DFT results

Crystal & System & Theory & Surface energy [J/m2] \\
\hline
tetragonal KHF$_2$ & (100)-oriented surface, slab thickness = 14.0 Å & DFT (r2SCAN) & 0.29 \\